Calculated properties

Formula, Space group, Case, Method, Remark, Result
intermetallic Au2In, "P63/mmc, no. 194", at 2.5 GPa, optB88-vdW, -, density of states within about 0.2 eV of the Fermi level 0.284 states/eV per atom
Ge1 Si3 Sn2, "Imm2, no. 44", uniaxial strain ∥ [001]: -1.6%, SCAN, -, "density of states within about 0.2 eV of the Fermi level 0.047 states/eV per atom; energy relative to the unstrained cell 1.794 meV/atom; uniaxial stress, positive in tension -1.413 GPa"
intermetallic TaTiRu2, "P4/mmm, no. 123", -, DFT (LDA), doubtful, density of states within about 0.2 eV of the Fermi level 0.904 states/eV per atom
CuGaTe2, -, sheet, PW91, -, density of states within about 0.2 eV of the Fermi level 0.614 states/eV per atom
S1 Se1 Ti1, -, 2D sheet, DFT-PBE, -, density of states within about 0.2 eV of the Fermi level 0.230 states/eV per atom; mean in-plane Young's modulus of the sheet 66.09 N/m
intermetallic FeCdIn8, "C222, no. 21", -, DFT-PBEsol, -, density of states within about 0.2 eV of the Fermi level 0.569 states/eV per atom; spin polarisation near the Fermi level -28.93 %; largest spin moment on one atom 1.751 μB
MgGePBi, R3m, -, PBE+D3(BJ), doubtful, density of states within about 0.2 eV of the Fermi level 0.366 states/eV per atom
HfWMo2N4 (hafnium tungsten molybdenum nitride), "P2/m, no. 10", at 8 GPa, SCAN, -, density of states within about 0.2 eV of the Fermi level 0.421 states/eV per atom